* θ-TaN (P6̄m2), substitutional Pd on the Ta site, 12.5% Pd doping: BEEF-vdW electronic DOS in a window of about ±0.4 eV centered on the Fermi energy 0.284 states/eV per atom
* Sc₂PdGa₃ (P6₃/mmc): PET-OMat-S (machine-learned potential) softest optical mode frequency at q = 0 (negative if unstable) 62.89 cm^-1
* ZrTiPd₂Cu₂In₂ (P4̄m2), substitutional Nb on the Zr site, 1 in every 4 substituted: hybrid DFT (HSE06) substitution energy 1.27 eV
* Ca₃Pt₄Si₂(010) (C2/m), d_slab = 6.4 Å: optB88-vdW electronic DOS in a window of about ±0.2 eV centered on the Fermi energy 0.501 states/eV per atom
* MgTl₂CoF₆ (Fm3̄m), substitutional Fe on the Co site, 1 in every 4 substituted: DFT (r2SCAN) a-axis length 8.212 Å, average distance from the dopant site to its 6 nearest neighbors 2.065 Å, ΔV_atom/V_atom 0.538 %
* Sc5AuCu4 (P4/mmm), (110) surface, 9.2 Å film: PET-OMAD-S (machine-learned potential) surface energy per unit area 1.22 J m-2
* IrPTe (Pmn21): DFT (LDA) (remark: doubtful: it includes the strain energy of another functional's geometry) formation energy from the elements -0.43 eV/atom
* TiAl3-type Pd3In (I4/mmm), Bi substituting for Pd (site 2 of 2), 1 in 24: DFT (r2SCAN) (remark: doubtful) substitution energy 1.27 eV
* VPd4Cu3 (Pmma), Mo substituting for V, 1 in 4: DFT (PBEsol) electronic DOS in a window of about ±0.4 eV centered on the Fermi energy 0.761 states/eV per atom, DOS spin polarization near E_F 3.36 %, maximum site-projected spin moment 0.514 μ_B
* Ti4IrAu (P4/mmm): DFT (PBEsol) (remark: without LO-TO splitting) highest phonon wavenumber at q = 0 (without LO–TO splitting) 337 cm^-1
* La₂AgSi₃ (Fmmm), substitutional Lu on the La site (next to 4 Ag and 8 Si), 1 in every 8 substituted: DFT (PBEsol) electronic DOS in a window of about ±0.4 eV centered on the Fermi energy 0.393 states/eV per atom
* Ba₃Ru₂ZnO₉ (P3̄m1): DFT (r2SCAN) electronic DOS in a window of about ±0.4 eV centered on the Fermi energy 0.613 states/eV per atom